Computed values

Pt2Cd3 in P-3m1
functional: LDA
volume: 19 Å³/atom

Si in Pbam
functional: HSE06
calculated energy band gap: 1.5 eV
measured: Si (Fd-3m): band gap 1.1 eV (bulk)

Sr2Au4ZnGaIn2 in C222
functional: GGA-PBEsol
ρ_calc: 9.734 g/cm³
mean NN distance: 2.840 Å
a: 6.121 Å
b: 12.03 Å
unit-cell parameter c: 6.154 Å
average Sr-site bond length (16 nearest neighbors): 3.533 Å

InGaAsBi in P-4m2
functional: HSE06
min. optical phonon freq. at Γ (imag. as negative): 31.64 1/cm

H2RbSi in C2, monoclinic
functional: GGA-PBEsol
volume: 23 Å³/atom

GaIn4Sc6Sn in I4/mmm, tetragonal
functional: r2SCAN+D3(BJ)-ATM+SOC
formation energy: -0.6 eV/atom

CdHgZn2S4 in R3m
functional: r²SCAN
remark: without LO-TO splitting
highest Γ-point phonon frequency: 336 1/cm

S2Se2Te3Y4 in C2, monoclinic
functional: r2SCAN+D3(BJ)-ATM
remark: doubtful: it includes the strain energy of another functional's geometry
formation energy: -1.9 eV/atom